MACE-MPA-0 (machine-learned potential) predicts that Mg4CdSeTe4 [R-3m] has an elastic stiffness constant C44 of 20.48 GPa, a polycrystalline Poisson's ratio ν (Hill average) of 0.289, a longitudinal wave velocity of the polycrystalline aggregate of 3.792 km s⁻¹, an aggregate shear-wave velocity VS of 2.066 km s⁻¹ and an elastic-constant Debye temperature TD of 231.7 K.

DFT (PBEsol) gives Sr2BiNbO6 [P4/mmm] (remark: doubtful: it includes the strain energy of another functional's geometry) an enthalpy of formation of -2.30 eV per atom.